| crystal | space group | case | functional | remark | result |
|---|---|---|---|---|---|
| monoclinic K2LaO4Y | P2/m | - | PBEsol | - | directionally averaged hole effective mass (harmonic mean) 1.151 m_e; median optical excitation energy 8.640 eV |
| orthorhombic Mg6Pt5Rh | Cmmm | uniaxial [010] strain of -1.5% | r²SCAN | - | largest Mg–ligand distance in the first coordination shell 3.366 Å; average lateral strain 0.709 % |
| cubic Cl6K2Ta | Fm-3m | ε_biax = -1% in the (110) plane | PBEsol | - | average DOS within approximately ±0.2 eV of the Fermi level 0.867 states/eV per atom; elastic strain energy 1.049 meV per atom; mean in-plane stress σ_∥ (positive = tensile) -0.352 GPa |
| tetragonal CFe2RuZn | P4/mmm | +3.6% strain along [001], no Poisson relaxation | PBEsol | - | theoretical electronic band gap 0.0 eV |
| tetragonal AgCdMgSc3 | I4/mmm | ε_biax = +2% in the (110) plane | r²SCAN | - | volume per atom 22 Å³ per atom |
| monoclinic Ba2GeO2S2 | P2_1/m | - | mBJ | - | theoretical E_g (direct) 4.097 eV |
| trigonal Al3AsP2 | P3m1 | - | GW (G₀W₀@LDA) | - | theoretical electronic band gap 1.9 eV |
| monoclinic C9H9ClO3 | P2_1 | at 1 GPa | LDA | doubtful | conduction-band effective mass 5.17 m_e |
| cubic In2O4Pb | Fd-3m | in the unit cell of CaIn2O4 | HSE06 | - | ν_H 0.440; v_L (polycrystal) 4.930 km/s; speed of sound (shear waves, polycrystal) 1.610 km/s; Θ_D (elastic) 224.8 K |
| monoclinic Li7Mn5O12 | P2/m | - | OFR2 | - | theoretical electronic band gap 0.0 eV |
| tetragonal Al6CaSc | P4/mmm | ε_biax = +1.5% in the (001) plane | PBEsol | - | average DOS within approximately ±0.2 eV of the Fermi level 0.358 states/eV per atom; elastic strain energy 4.247 meV per atom; mean in-plane stress σ_∥ (positive = tensile) 2.506 GPa |
| tetragonal AlHgZr2 | I4/mmm | - | PBEsol | - | enthalpy of formation -0.4 eV/atom |
| tetragonal Cd4Se5Sn | I-4 | in the unit cell of Cd4ZnSe5 | LDA | - | conduction-band effective mass 0.68 m_e |
| PdTe | Fm-3m | +1.5% biaxial strain in the (001) plane, other dimensions held | PET-OMat-S (machine-learned potential) | - | lowest optical phonon frequency at Γ (imaginary shown as negative) 108.3 cm-1 |
| monoclinic BaIn8Ir2Rh4Sr | P2/m | - | HSE06 | - | theoretical electronic band gap 0.0 eV |
| hexagonal SbYZn | P6_3/mmc | - | TM | doubtful: it includes the strain energy of another functional's geometry | enthalpy of formation -0.6 eV/atom |